Computed values

One impact of a neutral 25 eV Ne atom on (100)-oriented Si slab with a 2×1 reconstruction and every dimer atom singly terminated by Br (incident along the normal, aimed at a point 0.1 Å from the highest Si atom, on a line that passes 0.77 Å from Br 2.1 Å above the top and 0.10 Å from Si at the top, slab at 0 K) was studied in r2SCAN molecular dynamics (remark: one trajectory, not a mean), where its final KE of the retained atoms (t = 499 fs) equals 3.75 eV, its final ΔE_pot (t = 499 fs) equals 8.15 eV and its energy transferred to the surrounding solid, modelled by damping, over the full 499 fs trajectory equals 3.59 eV. Within r2SCAN molecular dynamics, one impact of a neutral 25 eV F atom on F-bearing amorphous SiO2, rearranged (incident along the normal, on a line that passes 0.56 Å from F 1.4 Å below the top and 0.92 Å from Si 2.3 Å below the top, slab at 0 K) (remark: the slab is thin for this impact; one trajectory, not a mean; a learned potential made the glass) is found to have a final KE of the retained atoms (t = 236 fs) of 6.58 eV, a final ΔE_pot (t = 236 fs) of 9.97 eV and an energy transferred to the surrounding solid, modelled by damping, over the full 236 fs trajectory of 7.42 eV.